DFT results

ScTa2C3 [R3m] by r²SCAN → volume 12 Å³/atom
Pt2B [#58] by r²SCAN → shear modulus of elasticity 63 GPa, elastic modulus (E) 175 GPa
ZnSnAsP [#24] by a learned potential, on slabs that it relaxed and DFT didn't → weighted surface energy ⟨γ⟩ from the Wulff construction (slabs optimised with an ML potential, not with DFT) 0.93 J m-2, relative area of the predominant {hkl} family on the equilibrium crystal shape (ECS), from MLIP-optimized slabs without DFT reoptimization 18 %, equilibrium morphology flatness from MLFF-optimised slabs without DFT re-optimisation 1.01, elongation of the equilibrium crystal shape from slabs relaxed with a machine-learned potential rather than DFT 1.01, Wulff shape sphericity (MLIP-relaxed slabs, no DFT relaxation) 0.96
Sr16UTa6TcO24N8 [#3] by r²SCAN → site magnetic moment (max.) 1.51 μ_B, saturation magnetisation μ_0M_s 0.00 T, lowest energy among non-FM spin configurations, referenced to FM -33 meV per magnetic atom
NaCo3O6 [Cmcm] by r²SCAN (remark: the magnetic order is undecided) → site magnetic moment (max.) 0.90 μ_B, saturation magnetisation μ_0M_s 0.00 T, Fermi-level spin polarization magnitude 0.00 %, lowest energy among non-FM spin configurations, referenced to FM -15 meV per magnetic atom
Ti12O23(O2) [#8] by HSE06 → calculated energy gap 3.9 eV
RbAlF4 [#127] by r2SCAN+rVV10 → energy gain upon hole self-trapping 1.60 eV, depth of the hole polaron level 4.34 eV, hole polaron hopping barrier 0.14 eV
LaSc2O4 [#12] by r²SCAN → volume 13 Å³/atom
In6Al6SbAs11 [#17] by r2SCAN+rVV10 → E_f -0.5 eV per atom
Mg3MnBe2Al3 [#189] by PBEsol → volume 16 Å³/atom
B11C3N10 [#187] by r²SCAN → density ρ 2.16 g/cm³, E_hull (compound itself excluded from the hull) 44 meV/atom, crystal binding energy relative to isolated atoms 6.90 eV per atom
Ta2ReAu [#129] by r²SCAN → density ρ 18.25 g/cm³, E_hull (compound itself excluded from the hull) 58 meV/atom, crystal binding energy relative to isolated atoms 6.91 eV per atom, total density of states (TDOS) at EF 0.41 per eV per atom
La17GdO24Cl6 [#10] by r²SCAN (remark: the magnetic order is undecided) → site magnetic moment (max.) 6.91 μ_B, saturation magnetisation μ_0M_s 0.09 T, lowest energy among non-FM spin configurations, referenced to FM 0.0 meV per magnetic atom
GaTaF6 [#148] by r²SCAN → E_f -3.0 eV per atom
D022 TaPd3 [#139] by r²SCAN → shear modulus of elasticity 92 GPa, elastic modulus (E) 245 GPa
Sc3InO6 [#146] by r²SCAN → static dielectric constant 17